Ti3Nb2N5 (#166) (in the Hf3Nb2N5 lattice) was studied in r2SCAN, where its mean distance to the nearest neighbour equals 2.224 Å and its mean distance from the Ti site to its 6 nearest neighbours equals 2.212 Å.
Within PBE, ordered In0.4Ga0.6P (#5) (in the In2Ga3As5 lattice) is found to have a mean distance to the nearest neighbour of 2.525 Å and a mean distance from the P site to its 4 nearest neighbours of 2.566 Å.
Within PBE, a two-dimensional (2D) nanosheet of molybdenum ditelluride is found to have a mean distance to the nearest neighbour of 2.735 Å, a height between the outermost atoms of 3.619 Å, a lattice constant a of 3.553 Å and a mean distance from the Mo site to its 6 nearest neighbours of 2.735 Å.
Within PBE, FeRuCo2Ni2 (Pm) (+2% uniaxial strain along [010], other dimensions held) is found to have a mean distance to the nearest neighbour of 2.511 Å, a shortest distance from Fe to its first shell of neighbours of 2.546 Å and a longest distance from Fe to its first shell of neighbours of 2.589 Å.
Ti5Nb (#25) (-3% biaxial strain parallel to (001), zero out-of-plane strain) was studied in PBEsol, where its mean distance to the nearest neighbour equals 2.609 Å, its shortest distance from Ti to its first shell of neighbours equals 2.551 Å and its longest distance from Ti to its first shell of neighbours equals 3.006 Å.
VTaSe4 (#65) (+1.5% uniaxial deformation along [001], cell otherwise fixed) was studied in PBE, where its mean distance to the nearest neighbour equals 2.525 Å, its shortest distance from V to its first shell of neighbours equals 2.489 Å and its longest distance from V to its first shell of neighbours equals 2.619 Å.
Within PBEsol, Zr3Si3N8 (#174) (in the Ge3Si3N8 lattice) is found to have a mean distance to the nearest neighbour of 1.778 Å and a mean distance from the Zr site to its 4 nearest neighbours of 2.026 Å.
B2 NiGa (Pm-3m) (on the lattice of NiAl) was studied in r2SCAN, where its mean distance to the nearest neighbour equals 2.478 Å and its mean distance from the Ga site to its 8 nearest neighbours equals 2.478 Å.
A two-dimensional (2D) nanosheet of tungsten diselenide was studied in PBEsol, where its mean distance to the nearest neighbour equals 2.535 Å, its height between the outermost atoms equals 3.763 Å, its lattice constant a equals 3.252 Å, its lattice constant b equals 5.883 Å and its mean distance from the Se site to its 3 nearest neighbours equals 2.560 Å.
Au10CdSn (#5) (+1.5% biaxial strain parallel to (001), zero out-of-plane strain) was studied in PBEsol, where its mean distance to the nearest neighbour equals 2.861 Å, its shortest distance from Cd to its first shell of neighbours equals 2.857 Å and its longest distance from Cd to its first shell of neighbours equals 2.993 Å.
GaScO3 (#8) (in the GaAlO3 lattice) was studied in PBE, where its mean distance to the nearest neighbour equals 1.881 Å and its mean distance from the Sc site to its first shell of neighbours equals 1.992 Å.
TiMoSSe3 (#156) (-3% biaxial strain parallel to (0001), zero out-of-plane strain) was studied in PBE+D3(BJ), where its mean distance to the nearest neighbour equals 2.473 Å, its shortest distance from Se to its first shell of neighbours equals 2.508 Å and its longest distance from Se to its first shell of neighbours equals 2.533 Å.
Fe5ZnO8 (#216) (+1% uniaxial deformation along [111], cell otherwise fixed) was studied in PBEsol (remark: not the ground state), where its mean distance to the nearest neighbour equals 1.920 Å, its shortest distance from O to its first shell of neighbours equals 1.909 Å and its longest distance from O to its first shell of neighbours equals 1.950 Å.
In2GaN3 (P3m1) (+3% shear strain between [1-100] and [0001]) was studied in LDA, where its mean distance to the nearest neighbour equals 2.026 Å, its shortest distance from In to its first shell of neighbours equals 2.098 Å and its longest distance from In to its first shell of neighbours equals 2.158 Å.
Within PBE, Sr4Bi3 (#220) (under +2.4% shear between [110] and [001]) is found to have a mean distance to the nearest neighbour of 3.407 Å, a shortest distance from Bi to its first shell of neighbours of 3.404 Å and a longest distance from Bi to its first shell of neighbours of 3.705 Å.
Within PBEsol, CuAl3 (#139) (in the AgAl3 lattice) is found to have a mean distance to the nearest neighbour of 2.854 Å and a mean distance from the Cu site to its 12 nearest neighbours of 2.854 Å.
A sheet of InSbSeTe2 was studied in PBE, where its mean distance to the nearest neighbour equals 2.949 Å, its height between the outermost atoms equals 6.828 Å, its lattice constant a equals 4.225 Å and its mean distance from the In site to its 6 nearest neighbours equals 2.948 Å.
Within PBE, Ba4Sb2O (#139) (in the Sr4Sb2O lattice) is found to have a mean distance to the nearest neighbour of 2.864 Å and a mean distance from the Ba site to its first shell of neighbours of 2.661 Å.
Within PBE+D3(BJ), CdI2-type platinum dioxide (+3.6% biaxial strain parallel to (0001), zero out-of-plane strain) is found to have a mean distance to the nearest neighbour of 2.075 Å, a shortest distance from O to its first shell of neighbours of 2.075 Å and a longest distance from O to its first shell of neighbours of 2.075 Å.
Li2AlGa2As (#156) (+3% biaxial strain parallel to (10-10), zero out-of-plane strain) was studied in PBEsol, where its mean distance to the nearest neighbour equals 2.682 Å, its shortest distance from Li to its first shell of neighbours equals 2.789 Å and its longest distance from Li to its first shell of neighbours equals 3.162 Å.
Ga2AsSb (Pmc21) (+2% uniaxial strain along [100], other dimensions held) was studied in PBE, where its mean distance to the nearest neighbour equals 2.560 Å, its shortest distance from As to its first shell of neighbours equals 2.503 Å and its longest distance from As to its first shell of neighbours equals 2.558 Å.
Within PBE, ordered Hf0.5Zr0.5Si0.5Ge0.5 (#51) (in the HfTiSiGe lattice) is found to have a mean distance to the nearest neighbour of 2.698 Å and a mean distance from the Zr site to its 12 nearest neighbours of 2.909 Å.
ordered In0.25Ga0.75N (#156) (+1% biaxial strain parallel to (0001), zero out-of-plane strain) was studied in PBE, where its mean distance to the nearest neighbour equals 1.995 Å, its shortest distance from N to its first shell of neighbours equals 1.954 Å and its longest distance from N to its first shell of neighbours equals 2.209 Å.
A two-dimensional (2D) nanosheet of ordered In0.5Ga0.5O was studied in PBEsol, where its mean distance to the nearest neighbour equals 2.025 Å, its height between the outermost atoms equals 4.216 Å, its lattice constant a equals 3.225 Å and its mean distance from the O site to its 3 nearest neighbours equals 2.025 Å.
Within PBEsol, ordered MgSi0.5Ge0.5O3 (#8) (under +3.38% shear between [010] and [100]) is found to have a mean distance to the nearest neighbour of 1.814 Å, a shortest distance from Si to its first shell of neighbours of 1.634 Å and a longest distance from Si to its first shell of neighbours of 1.634 Å.
Within PBE, Nb3AsP2 (#44) (+2% uniaxial deformation along [100], cell otherwise fixed) is found to have a mean distance to the nearest neighbour of 2.576 Å, a shortest distance from Nb to its first shell of neighbours of 2.542 Å and a longest distance from Nb to its first shell of neighbours of 2.640 Å.
La2InAl2Sb (#44) (-3% biaxial strain parallel to (001), zero out-of-plane strain) was studied in PBEsol, where its mean distance to the nearest neighbour equals 2.792 Å, its shortest distance from Al to its first shell of neighbours equals 2.513 Å and its longest distance from Al to its first shell of neighbours equals 2.603 Å.
PdNi (#166) (+2% biaxial strain parallel to (0001), zero out-of-plane strain) was studied in PBEsol, where its mean distance to the nearest neighbour equals 2.608 Å, its shortest distance from Pd to its first shell of neighbours equals 2.608 Å and its longest distance from Pd to its first shell of neighbours equals 2.709 Å.
PtNiCuAl3 (#156) (in the CoNiCuAl3 lattice) was studied in PBEsol, where its mean distance to the nearest neighbour equals 2.460 Å and its mean distance from the Pt site to its 14 nearest neighbours equals 2.667 Å.
HfSTe (P3m1) (+2% uniaxial strain along [11-20], other dimensions held) was studied in PBE+D3(BJ), where its mean distance to the nearest neighbour equals 2.646 Å, its shortest distance from S to its first shell of neighbours equals 2.531 Å and its longest distance from S to its first shell of neighbours equals 2.541 Å.
Within PBEsol, 2H-aluminum phosphide (+2% uniaxial deformation along [1-100], cell otherwise fixed) is found to have a mean distance to the nearest neighbour of 2.381 Å, a shortest distance from Al to its first shell of neighbours of 2.381 Å and a longest distance from Al to its first shell of neighbours of 2.391 Å.
TaV2CN2 (#38) (in the TaW2CN2 lattice) was studied in PBE, where its mean distance to the nearest neighbour equals 2.203 Å and its mean distance from the V site to its 6 nearest neighbours equals 2.203 Å.